| Compound | Case | Method | Remark | N(E<sub>F</sub>) in cation plane 1 [per eV per cation] | N(E<sub>F</sub>) in cation plane 2 [per eV per cation] | N(E<sub>F</sub>) in cation plane 3 [per eV per cation] | N(E<sub>F</sub>) in cation plane 4 [per eV per cation] | N(E<sub>F</sub>) in cation plane 5 [per eV per cation] | N(E<sub>F</sub>) in cation plane 6 [per eV per cation] |
|---|---|---|---|---|---|---|---|---|---|
| a shorted capacitor of wurtzite Al0.67Sc0.33N (0001) between Ti-ended TiN(111) electrodes | 8 cation planes thick, ordered alloy with zigzag chains of the rarer cation, rock-salt TiN strained to fit the film, abrupt single-domain model, polarized from bottom to top, with one N vacancy in the layer of cation plane 2 from the bottom, one per 55 Å², neutral cell, planes counted from the interface that the polarization points away from | r2SCAN+rVV10 | not checked against measurements; the electrode is strained by up to 5.6% | 0.069 | 0.030 | 0.0016 | 0.00019 | 0.00019 | 0.00088 |
| shorted FeCAP made of (001)-oriented Pca21 Hf<sub>0.5</sub>Zr<sub>0.5</sub>O<sub>2</sub> and Mo(110) electrodes | 8 cation planes, ordered alloy, bcc Mo strained to fit the film, single-domain abrupt model, P vs cubic fluorite, P↑ (bottom to top), one added H atom between cation planes 2 and 3 from the bottom, one per 79 Å², zero net charge, planes counted from the interface that P points away from | r2SCAN+rVV10 | not checked against measurements | 0.11 | 0.0077 | 0.00043 | 3.6e-05 | 5.6e-05 | 0.00069 |